Computed values

crystal	space group	system	functional	calculated largest energy gap near the Fermi level [eV]	calculated gap between the highest occupied and lowest unoccupied levels [eV]
ordered ZnS0.625Se0.375	Pmm2	-	HSE12s	2.669	2.669
Rb2Ag2SeTe	P-6m2	Cu at the Ag position (Cu_Ag) (next to 3 Te), 1 in every 8 substituted	r2SCAN meta-GGA	0.269	0.269